First-principles data

Calculations on niobium replacing aluminum (Nb$_{Al}$) in IrAl (Pm-3m, No. 221) with r2SCAN yield a Bader charge of Nb of 1.60 e, a magnetic moment of Nb of 0 μB, a relaxation volume of 8.5 Å³, a shortest Nb-Ir distance of 2.63 Å and a shortest Nb-Al distance of 3.03 Å. With a collision-limit estimate on r2SCAN-D4//PBE0-D3(BJ) with Lindemann falloff, we obtain for the gas-phase reaction cyclo[C(CHCHO)CHCHCHCH] → cyclo[C(CHCO)CHCHCHCH] + H (remark: not checked against measurements) a log10 of an upper bound on the rate constant in s⁻¹ (300 °C, in 100 Pa of N2) of -8.9. With HSE06, we obtain for an O vacancy with 2 N in place of 2 O beside it near the interface of orthorhombic HfO2(100) on amorphous SiO2 (in orthorhombic HfO$_2$, 0.7 Å from interface 1) (remark: one site in one model; involves a charge at which two N have bonded as N2 or its anion) a net spin moment (charge state +5) of 1 μB and a largest Hirshfeld spin of one atom, on N (charge state +5) of 0.38 μB. Calculations on 2H-MoS2 (P63/mmc) with Tc on 4.17% of the Mo sites (7.7×10²⁰ cm⁻³) (bulk layered crystal, periodic array of neutral dopants, at the undoped r2SCAN+rVV10 lattice, site symmetry mm2, no spin-orbit coupling) with LAK on r2SCAN+rVV10 geometries (remark: not checked against measurements; another form is close in energy, and other methods may prefer it) yield a calculated mean energy of the majority-spin Tc d level in the gap (above the valence band edge) of 0.58 eV, a calculated bottom of the majority-spin Tc d level in the gap (above the valence band edge) of 0.42 eV, a calculated top of the majority-spin Tc d level in the gap (above the valence band edge) of 0.65 eV, a filling of the majority-spin Tc d level in the gap of 100 % and a share on Tc of the majority-spin Tc d level in the gap of 30 %. Calculations on a single Si atom adsorbed on Ta(100) with PBEsol (remark: the same calculation in r2SCAN+rVV10 missed its lab check on barriers) yield a hopping diffusion barrier in the easiest direction of 2.349 eV and a barrier for exchange with a surface atom of 2.416 eV. Calculations on the etch step (*Ge)(*GeF)(*Si)SiF → the surface without it + SiF2(g) (SiF2 leaving, with its neighbour's F; once the site has reacted with 1 F2) on bare Si0.5Ge0.5(100), with buckled dimers (p(2×2)) (1.22 nm² cell) with RPBE//r2SCAN+rVV10 (remark: r2SCAN+rVV10 missed its lab check on desorption; for the first to leave a perfect terrace; one random arrangement of the alloy) yield a reaction energy (to the separated products) of 2.16 eV and a desorption energy of the gaseous product of 0.07 eV. With RPBE at r2SCAN's lattice, we obtain for the carbon-boron pair (C$_{Si}$–B$_{Si}$) in 3C-silicon carbide (F-43m, No. 216) (3C polytype, charge +1, Cs symmetry, local vibrational mode: the 2nd highest of 6, mostly of atoms other than the defect's C and B, in a phonon gap) (remark: its lab check passed, but had no case like this; the structure may be metastable in r2SCAN) a harmonic wavenumber of 707 cm-1. With r2SCAN, we obtain for a periodically ordered alloy containing 1 Zn_Ru per 16 Ru lattice sites in ruthenium metal (P6$_3$/mmc, No. 194) (cell formula Ru$_{15}$Zn, SG P-6m2, charge 0) (remark: good to about 1 Å³) a volume change per Zn atom (from the pure host) of 0.4 Å³. With ωB97X-D3(BJ), we obtain for gaseous Ir(iPr-amd)(C2H4) (name: (N,N'-diisopropylacetamidinato)(ethylene)iridium) a N-Ir-N angle of 63 degrees. Calculations on carbon replacing tungsten (C$_{W}$) in 2H-tungsten disulphide (P6$_3$/mmc, No. 194) with DD-RSH-CAM (remark: a further charge may be stable) yield a highest stable charge of 0.00 e. With r2SCAN+rVV10, we obtain for an isolated slab with 6 metal-atom layers built from bulk ferroelectric Pca21 HfO$_2$ in the (001) orientation (polar axis c, with 2 × (O added as a peroxide) on each face per 26 Å² cell, faces named by its polarization as cut) (remark: not checked against measurements; the film left that phase as it relaxed, and what it became depends on the search) an excess stress per face along the cell's 5.01 Å edge (positive if tensile) of -2.22 N/m. With RPBE//rev-vdW-DF2, we obtain for the reaction Pt(CH3)(Cp)* → Pt(CH3)* + (Cp)* on Pt(111) (remark: this method puts whole depositions too far uphill; an adsorbate's ring lies on the surface, and has nearly left its metal) a reaction energy (each species adsorbed separately) of -0.22 eV. With r2SCAN+rVV10, we obtain for a free-standing (001) film of 6 cation layers cut from polar orthorhombic (Pca21) HfO2 (polar axis c, 1×2 cell, with 2 × (OH⁻ added on the positive face and H⁺ added on the negative face), doped with 2 Nd for Hf and 1 O vacancy per 52 Å² cell, dopants in the middle layers) (remark: not checked against measurements; the doped film is only metastable) a mean change on doping in the bond vectors of cation layer 1 (counted from the polarization's positive face) of 0.03 Å, a mean change on doping in the bond vectors of cation layer 2 (counted from the polarization's positive face) of 0.06 Å, a mean change on doping in the bond vectors of cation layer 3 (counted from the polarization's positive face) of 0.20 Å, a mean change on doping in the bond vectors of cation layer 4 (counted from the polarization's positive face) of 0.42 Å, a mean change on doping in the bond vectors of cation layer 5 (counted from the polarization's positive face) of 0.53 Å and a mean change on doping in the bond vectors of cation layer 6 (counted from the polarization's positive face) of 0.49 Å. Calculations on S-doped InSb (F-43m, 9.0×10²⁰ cm⁻³, 6.25% of Sb sites substituted) (periodic doping, neutral charge state, lattice vectors held at pristine r2SCAN+rVV10 values, SOC off) with TASK on r2SCAN geometries (remark: not checked against measurements; the mass is rough, as the band is strongly mixed) yield a band velocity relative to the undoped band's (corrected for the array's band folding, at the Fermi surface) of 0.92. Calculations on adsorbed O$_3$ on bare Au(111) (coverage 0.86 × 10¹⁴ cm⁻², molecular state) with vdW-DF2 (remark: the real surface's reconstruction is left out) yield a shortest bond from adsorbate O to surface Au of 2.28 Å. With r2SCAN + T-matrix, we obtain for Mg on Ga's site in alpha-Ga2O3 (R-3c) (charge +1) (remark: not checked against measurements; the defect's scattering is probably a little low; a charged defect's resonance can depend on the cell's size) a lowest resonant phonon-scattering frequency (sharp or broad, from the scattering phase shifts) of 7.4 THz. With r2SCAN, we obtain for R3m InGaZnO$_4$ with Nb substituted for 6.25% of the In atoms (7.7×10²⁰ cm⁻³) (Ga and Zn on distinct layers, neutral supercell dopants, host r2SCAN lattice constants, 3m site symmetry, SOC neglected) (remark: not checked against measurements; another form is close in energy, and other methods may prefer it; its carriers are neither clearly free nor bound) a magnetic moment per dopant of 0.93 μB, a magnetic moment on Nb of 0.75 μB and a magnetic moment on Nb's neighbors of -0.01 μB. Calculations on Al on La's site next to interstitial O in hexagonal La2O3 (P-3m1) (charge +1, spin 1/2, about C1 symmetry, nucleus: La with 7 O at 2.34 to 2.72 Å, 4.79 Å from the atom with the most spin) with r2SCAN on HSE06 geometries yield a net spin on the atom (in its Voronoi cell) of 0.006 electrons. Calculations on arsenic replacing zinc (As$_{Zn}$) in indium gallium zinc oxide (R3m, No. 160) (ordered approximant, +3 charged defect, excl. free-carrier scattering, directional avg.) with PBEsol (partly with r2SCAN force constants) + T-matrix and Boltzmann transport (remark: the same calculation in r2SCAN missed its lab check on dopants that give free carriers; the defect's scattering is probably a little low; the real, disordered material conducts heat much less well) yield a threshold defect concentration (lowering the lattice thermal conductivity at 300 K by 50%) of 4.6e+20 cm⁻³. Calculations on the reaction O-Zr(NEtMe)3* + H → O-Zr(NEtMe)2(NMeCHMe)* + H2 (hydrogen abstraction by a radical; following O-H* + Zr(NEtMe)4 → O-Zr(NEtMe)3* + HNEtMe; the grafted Zr is bonded to one O and one OH of the surface) on (101)-oriented alpha-cristobalite SiO$_2$ with a silanol number of 4.9 OH/nm2 (all single silanols) (calculated in a cell of 1.63 square nanometers) with HSE06-D3(BJ)//r2SCAN+rVV10 yield a calculated gap of the thin slab with its surface states (before the step) of 4.36 eV, a highest occupied level of the slab (before the step, relative to vacuum) of -5.38 eV, a lowest unoccupied level of the slab (before the step, relative to vacuum) of -1.03 eV, a calculated gap of the thin slab with its surface states (after the step, with any gaseous product gone) of 2.14 eV, a highest occupied level of the slab (after the step, with any gaseous product gone, relative to vacuum) of -3.48 eV and a lowest unoccupied level of the slab (after the step, with any gaseous product gone, relative to vacuum) of -1.33 eV. With HSE06, we obtain for Mo on Zn's site in ZnTe (F-43m) a lowest stable charge of -1 e. Calculations on the aqueous cleavage of the Ti-O bond of Ti(OH)3-OTi(OH)3 (a cluster model of TiO2) by OH⁻ (1 further explicit water, etchant at 1 mol/L, hydrolysis) with ωB97M-V/C-PCM//B3LYP-D4 (remark: this method missed its lab check; the metal has fewer neighbors than in many solids, so may react far more easily than its film; the metal may hold too few waters; with so few waters the barrier may be far off; ωB97M-V's barriers on metals are below measured ones; forms with a further bridge, which can be much lower, were left out) yield a Gibbs energy barrier at 25 °C (largest rise from the reactants or any minimum reached first) of 25.2 kJ/mol and a log10 of the Eyring rate per bond in s⁻¹ (25 °C, 1 mol/L of etchant) of 8.4. Calculations on the post-reaction complex for the gas-phase silyl transfer InF$_3$ + Si$_2$Cl$_6$ → In(SiCl$_3$)F$_2$ + SiCl$_3$F (in the singlet electronic state) with ωB97X-D3(BJ) yield a In-F distance (bond that the reaction breaks) of 2.45 Å, a In-F Mayer bond order (bond that the reaction breaks) of 0.11, a Si-Si distance (bond that the reaction breaks) of 4.56 Å, a Si-Si Mayer bond order (bond that the reaction breaks) of 0.00, a In-Si distance (bond that the reaction forms) of 2.50 Å and a In-Si Mayer bond order (bond that the reaction forms) of 0.89. Calculations on the gas-phase ligand exchange Ta(C2H5)F4 + Zn(C2H5)2 → Ta(C2H5)2F3 + Zn(C2H5)F with ωB97X-D3(BJ) yield a Ta-C distance (new bond in the first product) of 2.13 Å, a Ta-C Mayer bond order (new bond in the first product) of 1.03, a Hirshfeld charge on the Ta in the first product of 0.82 e, a Zn-F distance (new bond in the second product) of 1.76 Å, a Zn-F Mayer bond order (new bond in the second product) of 0.79 and a Hirshfeld charge on the Zn in the second product of 0.56 e. With HSE06, we obtain for the magnesium-magnesium pair (Mg$_{Ti}$–Mg$_{Ti}$) in rutile titania (P4$_2$/mnm, No. 136) (charge -1, spin 1/2, about C1 symmetry, nucleus: O with 3 Ti at 1.90 to 2.01 Å, 2.53 Å from the atom with the most spin) (remark: this charge is never the stable one) an isotropic ¹⁷O hyperfine coupling a of -2.84 MHz, an axial ¹⁷O hyperfine coupling b (A∥ = a + 2b) of -2.17 MHz, a net spin on the atom (in its Voronoi cell) of 0.010 electrons and a net p spin on the atom (in its PAW sphere) of 0.010 electrons. With binary-encounter-Bethe (BEB) theory on G0W0 levels//ωB97X-D3(BJ), we obtain for gaseous SnCp2 (name: bis(cyclopentadienyl)tin) (remark: not checked against measurements) a total electron-impact ionization cross section at 50 eV of 28.9 Å², a total electron-impact ionization cross section at 70 eV of 29.7 Å², a total electron-impact ionization cross section at 100 eV of 28.2 Å², a total electron-impact ionization cross section at 200 eV of 21.7 Å², a total electron-impact ionization cross section at 500 eV of 12.4 Å² and a total electron-impact ionization cross section at 1000 eV of 7.46 Å². Calculations on the Ti(OH)$_2$Br$_2$···H$_2$O precursor complex on the gas-phase protolysis pathway to Ti(OH)$_3$Br + HBr (in the singlet electronic state) with PBE0-D3(BJ)//ωB97X-D3(BJ) (remark: not checked against measurements) yield an enthalpy at 298 K relative to the separated reactants of -38.4 kJ/mol. With PBEsol, we obtain for a single Ni atom adsorbed on Ir(100) (remark: the same calculation in r2SCAN+rVV10 missed its lab check on barriers; functionals disagree on its spin) a hopping diffusion barrier in the easiest direction of 0.916 eV and a barrier for exchange with a surface atom of 1.439 eV. Calculations on the entrance-channel complex of the protolysis PtF$_6$(g) + CH$_3$CH(CH$_3$)OH(g) → Pt(CH$_3$CH(CH$_3$)O)F$_5$(g) + HF(g) (on the triplet surface) with PBE0-D3(BJ)//ωB97X-D3(BJ) (remark: not checked against measurements; strong spin-orbit coupling is left out) yield an enthalpy at 298 K relative to the separated reactants of -147.4 kJ/mol. Calculations on the reaction Rh(CH3C(O)CHC(CH2)O)(acac)2* → Rh(acac)2* + CH3C(O)CHC(CH2)O* on Rh(111) precovered with 23.5 B per nm² (1.57 nm² cell, acac: acetylacetonate) with harmonic transition-state theory on r2SCAN+rVV10//rev-vdW-DF2 (remark: the same calculation in rev-vdW-DF2 missed its lab check on clean surfaces' barriers; the surface itself rearranges; the layer rearranges into a higher form than its reference, and a lower one may exist; the layer has a lower arrangement that the search missed; the energy of spin polarization is rev-vdW-DF2's; counts from the reactant's rearranged layer; the search may have missed a lower arrangement of the layer; the slab's lower magnetic state isn't used) yield a log10 of the backward rate constant in s⁻¹ (300 °C, per site at unit coverages) of -13.9. With HSE06, we obtain for gold replacing aluminum (Au$_{Al}$) in wurtzite aluminum nitride (Q = 0, S = 1, ~C1) a net spin on all the Al atoms of 0.06 electrons, a net spin on all the Au atoms of 0.63 electrons and a net spin on all the N atoms of 1.31 electrons. With r2SCAN on HSE06 geometries, we obtain for the tantalum-strontium pair (Ta$_{Zr}$–Sr$_{Zr}$) in baddeleyite (zirconium dioxide) (charge 0, spin 1/2, about C1 symmetry, nucleus: Ta with 7 O at 1.86 to 2.26 Å, part of the defect, 3.92 Å from the atom with the most spin) (remark: this charge is never the stable one) a net spin on the atom (in its Voronoi cell) of 0.000 electrons.